First-principles data

When a Ga atom (bonded to 4 O at 1.84 to 1.86 Å) in low-density non-crystalline InGaZnO4 (mass density 4.75 g/cm³) (defect-free, melt-quenched sample 3) is calculated with r²SCAN with semicore states (remark: such values missed their lab check; a learned potential made the glass), the quadrupole coupling C_Q of ⁷¹Ga is -4.6 MHz.